PBE predicts that a 2D sheet of Ga3Te2S (remark: doubtful: the cell and its end members may not have kept one structure) has an E_mix (reference: GaS and GaTe sheets of the same type) of 11.66 meV atom⁻¹.